SnCuPtMg (space group F-43m) was studied in r²SCAN, where its min. optical phonon freq. at Γ (imag. as negative) equals 73.60 cm⁻¹.